Simulation summary

According to GGA-PBE, Be2Zn3Se2Te3 (R3m) has a hole effective mass (harmonic mean over directions) of 0.278 m0, a polycrystalline shear modulus in the Voigt-Reuss-Hill approximation of 27.80 GPa, a Hill-averaged Young's modulus of 70.82 GPa, a C<sub>11</sub> of 89.79 GPa and a C<sub>12</sub> of 32.94 GPa.

At the LAK level, TiSiO4 (F-43m) shows a ΔE<sub>f</sub> of -3.14 eV/atom.